Calculated properties

Q: What does r2SCAN give for Mg2Pt3Al2 in R-3m, #166?
A: The perceptual lightness L* is 84, the a* coordinate in CIELAB color space is -3, the colour coordinate b* is 8 and the C* is 9.

Q: What does r2SCAN+rVV10 give for GaGeSb in P-3m1, #164?
A: The perceptual lightness L* is 72, the a* coordinate in CIELAB color space is 2, the colour coordinate b* is -3 and the C* is 3.

Task: estimate the r2SCAN result for Ta6NiSn2 in P-62m.
Answer: perceptual lightness L* 78, a* coordinate in CIELAB color space -2, colour coordinate b* 2 and C* 3

Task: estimate the r2SCAN result for Ti2CuGa2 in P4/mbm, #127.
Answer: perceptual lightness L* 78, a* coordinate in CIELAB color space -2, colour coordinate b* 5 and C* 5

Q: What does r2SCAN give for NbCoRuZn in F-43m, #216?
A: The perceptual lightness L* is 79, the a* coordinate in CIELAB color space is 3, the colour coordinate b* is -2 and the C* is 4.

Q: What does r2SCAN give for ZrAuZnSn in Pmmm, #47?
A: The perceptual lightness L* is 78, the a* coordinate in CIELAB color space is -4, the colour coordinate b* is 1 and the C* is 4.

Task: estimate the r2SCAN result for YFe2Al in Pmma, #51.
Answer: perceptual lightness L* 78, a* coordinate in CIELAB color space 0.00, colour coordinate b* 0.00 and C* 0.00

Q: What does r2SCAN give for Sc5Mg2Ir2Pd in P4/mbm?
A: The perceptual lightness L* is 77, the a* coordinate in CIELAB color space is 2, the colour coordinate b* is 6 and the C* is 7.

Q: What does r2SCAN give for Ti2TaFe3 in P4/mmm?
A: The perceptual lightness L* is 79, the a* coordinate in CIELAB color space is 1, the colour coordinate b* is 1 and the C* is 1.

Task: estimate the r2SCAN result for RuIrGaGe in F-43m, #216.
Answer: perceptual lightness L* 74, a* coordinate in CIELAB color space 2, colour coordinate b* -4 and C* 4

Q: What does r2SCAN give for BaMgPt2Ga in I-4m2, #119?
A: The perceptual lightness L* is 77, the a* coordinate in CIELAB color space is 4, the colour coordinate b* is 10 and the C* is 11.

Task: estimate the r2SCAN result for Rh4Zn2InGa in P4/mmm.
Answer: perceptual lightness L* 77, a* coordinate in CIELAB color space -3, colour coordinate b* 2 and C* 4

Task: estimate the r2SCAN result for La2Ru2Ga3 in P-1, #2.
Answer: perceptual lightness L* 78, a* coordinate in CIELAB color space 1, colour coordinate b* 2 and C* 2

Q: What does r2SCAN give for Cu3Te2S in Cmcm, #63?
A: The perceptual lightness L* is 63, the a* coordinate in CIELAB color space is 3, the colour coordinate b* is 9 and the C* is 10.

Q: What does r2SCAN give for Ca2Ni3ZnAs4 in P-4m2, #115?
A: The perceptual lightness L* is 63, the a* coordinate in CIELAB color space is 5, the colour coordinate b* is -7 and the C* is 9.

Task: estimate the r2SCAN result for Pd6In2Te in P-62m.
Answer: perceptual lightness L* 83, a* coordinate in CIELAB color space -1, colour coordinate b* 12 and C* 12